1. reaction RuCp2* → Ru(cyclo[CCHCHCHCH])(Cp)* + H* on Ru(0001) precovered with 3.8 NH per nm², cell cross-section 1.59 nm^2: harmonic transition-state theory on rev-vdW-DF2 (remark: this method missed its lab check on clean surfaces' barriers; any barrier to entering the layer is left out; may be too fast, as any rise to the separated fragments isn't counted) base-10 logarithm of the reaction probability per incident gas molecule at 300 °C, if not blocked by the layer -0.2
2. gaseous PtBr2(CO)2, name: dibromodicarbonylplatinum: CCSD(T)//ωB97X-D3(BJ) (remark: not checked against measurements) vertical IP 9.61 eV, adiabatic ionisation energy 9.24 eV, vertical EA 1.03 eV, EA (adiabatic) 1.92 eV, anion vertical detachment energy 2.84 eV
3. TiAlN2 in I41/amd, Fe on the N site (Fe_{N}), alloy with an ordered atomic arrangement: RPBE on r²SCAN geometries (remark: not checked against measurements) E_sol(Fe) vs. bulk Fe and N2 7.11 eV
4. reaction Ti(N(CH3)2)2Cl2* → Ti(N(CH3)2)Cl2* + N(CH3)2* on Si-terminated C54-TiSi2(111) precovered with 3.7 N(CH3)2 per nm², cell cross-section 1.36 nm^2: rev-vdW-DF2 (remark: the barrier may be too high, as the path starts above the reactants' lowest state; the layer rearranges into a higher form than its reference, and a lower one may exist) titanium-nitrogen distance in the activated complex (bond being broken) 3.02 Å, abs(ν_imag) at the TS, rigid slab 136 cm^-1, Bader charge on the adsorbate in the transition state (net) -0.69 e, zero-point vibrational energy correction to the forward reaction barrier 0.09 eV
5. InP in F-43m, In-site Mn at a perfect 60° dislocation with In core, Burgers vector 1/2⟨110⟩, line along ⟨110⟩, glide plane (111), core structure: glide set, with a 5/7 ring and a single period, one defect per 16.7 Å of line: r2SCAN meta-GGA nearest-neighbour distance of Mn in the bulk, charge state -1 2.46 Å, Löwdin charge of Mn in the bulk, charge state -1 1.09 e, Hirshfeld magnetic moment of Mn in the bulk in charge state -1 4.35 μ_B
6. an N vacancy with added 2 H near the interface of Si2N2O on Si(001), 0.2 Å into the Si from interface 1: HSE06 hybrid DFT (remark: one site in one model; the passivant doesn't stay bonded at the defect; the defect moves or rebonds away from this site) net spin moment of the cell at charge +2 1 μ_B, Hirshfeld spin on the main spin-bearing atom, Si, q = +2 0.49 μ_B
7. Zr in place of one Nb atom 1.2 Å below the Si-terminated NbSi2(10-12) surface: rev-vdW-DF2 (remark: this method missed its lab check on pure metals) energy to replace one niobium atom with zirconium using the elemental solids as reservoirs -0.32 eV, energy of the impurity at this site relative to the same kind of site 4.1 Å deep (negative means more stable here) -0.45 eV
8. single interstitial Mg atom in a-Ta40W35Si25, seeded in the largest open-volume sites and relaxed, site-averaged: r2SCAN meta-GGA (remark: a learned potential made the glass) net atomic charge of Mg at its resting site from Bader analysis 1.53 e, Bader volume of Mg at rest 5.0 Å^3, magnetic moment on Mg at its relaxed site 0 μ_B, separation of the magnesium atom from its closest neighbor in the relaxed state 2.43 Å
9. amorphous Ga-Zn-O with Ga:Zn = 1:5, Zn atom (neighbours O at 1.87, 1.91, 1.95 and 2.31 Å; nearest metal Zn at 2.59 Å; 4.52 Å from the defect) at an O vacancy holding one H (charge 0; as H on metal; the missing O was bonded to 5 Zn; nearest metals Zn at 2.0 Å, Zn at 2.2 Å, Zn at 2.2 Å, Zn at 2.4 Å and Zn at 2.5 Å): LAK on r²SCAN geometries (remark: not checked against measurements; a learned potential made the glass; it may ionize in a larger cell; the isotropic part lacks core polarization; this form is never the stable one in HSE06) ⁶⁷Zn isotropic hyperfine parameter A_iso 19.6 MHz, ⁶⁷Zn HFC tensor principal value of least magnitude 18.7 MHz, intermediate-magnitude principal value of the ⁶⁷Zn hyperfine tensor 19.3 MHz, principal value of A(⁶⁷Zn) with the largest magnitude 20.8 MHz
10. gaseous BH(tBu)2⁺, doublet, cation of: bis(tert-butyl)borane: ωB97X-D3(BJ) ZPE correction 6.936 eV
11. gaseous AsH2(NEtMe), name: (ethylmethylamino)arsine: G0W0@ωB97X-D3(BJ)//ωB97X-D3(BJ) electron binding energy of occupied level 1, numbered downward from the highest with degenerate levels taken together 8.6 eV, electron binding energy of occupied level 2, numbered downward from the highest with degenerate levels taken together 9.8 eV, electron binding energy of occupied level 3, numbered downward from the highest with degenerate levels taken together 12.1 eV, electron binding energy of occupied level 4, numbered downward from the highest with degenerate levels taken together 12.5 eV, electron binding energy of occupied level 5, numbered downward from the highest with degenerate levels taken together 12.7 eV, electron binding energy of occupied level 6, numbered downward from the highest with degenerate levels taken together 13.3 eV
12. C2H4 adsorption complex on clean Ni(111), intact molecule, surface coverage 1.20 nm^-2: rev-vdW-DF2 (remark: the same calculation in r2SCAN+rVV10 missed its lab check) adsorbate binding energy Eb (more negative = stronger binding) -1.10 eV
13. gas-phase dissociation RhCp(vtms)(CO) → RhCp(CO) + SiMe3(vinyl), vtms: vinyltrimethylsilane: r²SCAN-D4//ωB97X-D3(BJ) (remark: not checked against measurements; a ground state's spin is unsure) ΔE_diss(0 K) 2.22 eV
14. gas-phase ion-pair formation e⁻ + ScH(tBu)2 → ScH(tBu)⁺ + tBu⁻ + e⁻: PBE0-D3(BJ)//ωB97X-D3(BJ) (remark: not checked against measurements) thermodynamic energy threshold E_thr at 0 K 8.29 eV
15. gaseous PdH(hfac)⁺, doublet, rearranged, cation of: (hexafluoroacetylacetonato)hydridopalladium: ωB97X-D3(BJ) minimum Pd-H distance 2.985 Å, minimum Pd-O distance 2.093 Å
16. tetragonal SrTiO3 in I4/mcm, Na-Na pair (Na_{Sr}–Na_{Sr}), charge -1, spin 1/2, about C1 symmetry, nucleus: Sr with 12 O at 2.63 to 2.92 Å, 2.92 Å from the atom with the most spin: DD-PBE0 on HSE06 geometries (remark: this charge is never the stable one; some of the distortion may be the host's own) electric quadrupole coupling constant of strontium-87 8.05 MHz, net unpaired spin inside the atomic Voronoi polyhedron -0.003 electrons
17. single interstitial Mo atom in a-La2Si2O7, net charge +4, mean of the cells: r2SCAN meta-GGA (remark: not checked against measurements; a learned potential made the glass; a saddle is unconfirmed; a lower path may be missing) migration barrier over 10 Å from the lowest-energy site 6.00 eV
18. anatase TiO2 (101) (bulk I41/amd, free-standing slab, 6 cation layers), 2 × 1 lateral supercell, no passivation, Mg_Ti ×1 and V_O ×1 per 39 Å² cell, dopants in the mid-slab layers: LDA on r²SCAN+rVV10 geometries (remark: not checked against measurements) solution energy (taking up rock-salt MgO and giving off rutile TiO2) 1.626 eV per Mg, magnitude of the doping-induced change in the vacuum-level step 0.03 eV
19. am-HfO2 with a surface F concentration of 6.7 at./nm², surface O atom (bonded to O and 3 Hf; 4.7 Å below the adsorbate-free surface's top heavy atom; one of 2 alike) beside reacted F2 (split into 2 × F (on Hf)), surface coverage 0.84 nm⁻²: r²SCAN ΔSCF on r²SCAN+rVV10 geometries (remark: its lab check passed, but had no case like this; one small patch, and a learned potential made the glass; the surface is metastable, as it has a lower form; other products may be lower) O 1s XPS shift due to initial-state effects, measured from the substrate's own peak 2.35 eV
20. the reaction Mo(acac)3* + H* → Mo(acac)2* + Hacac* on Mo(110) precovered with 9.1 H per nm², 1.75 nm² cell, Hacac: acetylacetone (enol), acac: acetylacetonate: r²SCAN+rVV10//rev-vdW-DF2 (remark: the same calculation in rev-vdW-DF2 missed its lab check on clean surfaces' barriers; the barrier may be too low, as DFT didn't follow the whole path; DFT didn't follow the whole path) ΔE‡ from the separately adsorbed reactants 2.95 eV
21. fluorine diffusion along the coincidence-site-lattice interface between copper (111) and nitrogen-terminated TiN(111), surface cell ratio 4:3, misorientation 30°, ε1 = -2.4% and ε2 = -2.4% in TiN: GGA-PBEsol (remark: the same calculation in r2SCAN missed its lab check; an idealized interface) relative stability of substitutional F (energy above the lowest-energy F state there) 0.00 eV, energy of the F–vacancy pair on the Cu lattice sites above the F ground-state configuration there 0.28 eV
22. Ir(CO) adsorbate on the Si-terminated (011) surface of IrSi (axis setting b < a < c) precovered with 15.3 Si atoms per nm², cell cross-section 1.57 nm^2: RPBE//rev-vdW-DF2 (remark: the same calculation in rev-vdW-DF2 missed its lab check on clean surfaces; the surface itself rearranges; the layer rearranges into a lower form than its reference; an adsorbed state may be short-lived; the layer is metastable) formation energy (reference phases: Ir(s), CH4(g), H2O(g), H2(g)) 0.58 eV, ΔΔE_ads vs. clean surface (positive = weaker binding) -1.03 eV
23. gaseous SiI(OMe)2, name: iododimethoxosilicon: G0W0@ωB97X-D3(BJ)//ωB97X-D3(BJ) (remark: not checked against measurements) electron binding energy of occupied level 1, numbered downward from the highest with degenerate levels taken together 8.1 eV, electron binding energy of occupied level 2, numbered downward from the highest with degenerate levels taken together 9.9 eV, electron binding energy of occupied level 3, numbered downward from the highest with degenerate levels taken together 10.0 eV, electron binding energy of occupied level 4, numbered downward from the highest with degenerate levels taken together 11.2 eV, electron binding energy of occupied level 5, numbered downward from the highest with degenerate levels taken together 11.3 eV, electron binding energy of occupied level 6, numbered downward from the highest with degenerate levels taken together 11.6 eV
24. the aqueous cleavage of the Si-O bond of Si(OSiH3)(OH)2-OSiH3 (a cluster model of SiO2) by HF2⁻, 4 further explicit waters, etchant at 1 mol/L, associative path: ωB97M-V/C-PCM//B3LYP-D4 (remark: this method missed its lab check; the change with temperature is unreliable) log10(k_Eyring/s⁻¹) per bond at 80 °C with 1 mol/L etchant 3.7
25. theta-Al2O3 in C2/m, Mg on Al's site next to Si on Al's site, charge 0, C1 symmetry: PBEsol at r²SCAN's lattice average distance between the defect Si atom and 4 neighboring O atoms 1.651 Å
26. ligand-exchange pathway from BH2Br + SiH4 to BH3 + SiH3Br in the gas phase: transition-state theory with Eckart tunneling on PBE0-D3(BJ)//ωB97X-D3(BJ) (remark: not checked against measurements) log10 of the high-pressure-limit rate constant (cm³ molecule⁻¹ s⁻¹) at 100 °C -17.8, log10 of the high-pressure-limit rate constant (cm³ molecule⁻¹ s⁻¹) at 200 °C -16.7, log10 of the high-pressure-limit rate constant (cm³ molecule⁻¹ s⁻¹) at 300 °C -16.0, log10 of the high-pressure-limit rate constant (cm³ molecule⁻¹ s⁻¹) at 400 °C -15.4
27. CuSbP2S6 monolayer isostructural with monolayer CuInP2S6, uniform polarization reversal at fixed lattice: HSE06 on r²SCAN+rVV10 geometries (remark: not checked against measurements; not at this method's own saddle) polarisation switching barrier 193.23 meV per 10-atom cell
28. Ni3Si in Pm-3m, Bi on Si's site, rich limits set by the pure elements or spontaneous vacancies, ignoring other compounds: r2SCAN meta-GGA (remark: not checked against measurements) heat of solution of bulk bismuth at the Ni-rich limit 1.72 eV, heat of solution of bulk bismuth at the Si-rich limit 3.46 eV
29. shorted FeCAP made of (001)-oriented Pca21 ZrO2 and W(110) electrodes, 8 cation planes thick, bcc W strained to fit the film, abrupt single-domain model, polarization counted from cubic fluorite, with 1/2 O added and 1/2 H added for each outermost cation at its top interface: PBEsol on r²SCAN+rVV10 geometries (remark: not checked against measurements) difference in average electron barrier height of the two interfaces (polarization up minus down) -0.18 eV, energy difference between polarization states (up minus down) 0.09 J m⁻²
30. amorphous Si44O66 (SiOₓ, x = 1.5), one N2 molecule, at one cell's bottleneck, in a ring of 6 Si and 6 O atoms, centred 1.96 Å from the nearest atom of the undisturbed glass, closest contact N to O 2.44 Å: transition-state theory on r²SCAN+rVV10 (remark: not checked against measurements; the glass is a bond-switching model; uncertain by an order of magnitude or more; a real film may be far more permeable) log10 P at 25 °C for that cell (dilute-gas permeability P in mol/(m·s·Pa)) -43.8, log10 P at 200 °C for that cell (dilute-gas permeability P in mol/(m·s·Pa)) -33.2, log10 P at 400 °C for that cell (dilute-gas permeability P in mol/(m·s·Pa)) -27.8, log10 P at 900 °C for that cell (dilute-gas permeability P in mol/(m·s·Pa)) -22.3
31. tantalum substituting for hafnium near the interface of amorphous HfO2 on amorphous SiO2, at a depth of 0.1 Å in amorphous HfO2 from interface 2, 7-fold coordinated by O: HISS (remark: one site in one model; one charge is only metastable; the glass itself may hold the carrier; includes a wider rearrangement of the stack; not converged with the cell's size; the same calculation in HSE06 missed its lab check) (-3/-4) charge transition level above the a-HfO2 VBM 6.47 eV
32. isolated slab with 12 metal-atom layers built from bulk antipolar Pbca Hf0.5Zr0.5O2 in the (011) orientation, orientation given in the axes of a 10.0 × 5.2 × 5.1 Å cell, Hf planes alternating with Zr planes, both faces clean: r²SCAN+rVV10 (remark: not checked against measurements) effective CN in cation plane 1, counted from the surface of higher vacuum energy 4.7, effective CN in cation plane 2, counted from the surface of higher vacuum energy 6.2, effective CN in cation plane 3, counted from the surface of higher vacuum energy 6.8, effective CN in cation plane 4, counted from the surface of higher vacuum energy 6.8, effective CN in cation plane 5, counted from the surface of higher vacuum energy 6.8, effective CN in cation plane 6, counted from the surface of higher vacuum energy 6.9